compound & space group & case & theory & remark & result \\
\hline
ZrPt$_2$S$_4$Te$_2$ & P3m1, no. 156 & in the unit cell of Hf$_2$ZrS$_4$Te$_2$ & r2SCAN+rVV10 & - & lowest ω$_{opt}$(Γ) (< 0 if imaginary) 10.34 1/cm \\
GaRu$_2$Ti$_3$ & P4/mmm, no. 123 & - & hybrid DFT (HSE06) & without LO-TO splitting & highest Γ-point phonon frequency 341 1/cm \\
IrY & P6$_3$/mmc, no. 194 & - & HSE03 & doubtful: it relaxed to a cell whose proportions differ from the given one's by over 8% & elastic stiffness coefficient c$_{13}$ 112.6 GPa; elastic stiffness coefficient c$_{33}$ 173.5 GPa; elastic stiffness coefficient c$_{44}$ 45.66 GPa; Poisson's ratio (Voigt–Reuss–Hill average) 0.360; longitudinal wave velocity of the polycrystalline aggregate 3.916 km/s; shear sound speed (polycrystalline) 1.833 km/s \\
CdSiPBi & I2$_1$2$_1$2$_1$, no. 24 & uniaxial strain ∥ [010]: +1.2% & DFT (r2SCAN) & - & computed bandgap 0.0 eV \\
BeSrSbH & P3m1, no. 156 & uniaxial strain ∥ [0001]: -3% & DFT (r2SCAN) & without LO-TO splitting & highest Γ-point phonon frequency 1547 1/cm \\
LuLa$_3$O$_6$ & P3m1, no. 156 & - & DFT (LDA) & - & computed min. direct gap 3.835 eV \\
InCoSb & F-43m, no. 216 & - & DFT (PBEsol) & - & electrical resistivity at 300 K 17 uOhm cm \\
PbRhMnTi & F-43m, no. 216 & - & PET-OMat-S (machine-learned potential) & without LO-TO splitting & highest Γ-point phonon frequency 206 1/cm \\
MoTa$_3$N$_4$ & P-6m2, no. 187 & - & PET-OMAD-S (machine-learned potential) & - & lowest ω$_{opt}$(Γ) (< 0 if imaginary) 142.7 1/cm \\
Al$_2$CuAsSe$_2$ & I-4m2, no. 119 & - & TASK & - & directional harmonic mean hole mass ⟨1/m$_h$*⟩⁻¹ 0.643 m_0 \\
Zn$_4$CuPt & C2/m, no. 12 & - & PET-OMat-S (machine-learned potential) & without LO-TO splitting & highest Γ-point phonon frequency 208 1/cm \\
NbTi$_3$C$_2$N$_2$ & Pmm2, no. 25 & - & DFT (PBEsol) & - & lowest ω$_{opt}$(Γ) (< 0 if imaginary) -52.24 1/cm \\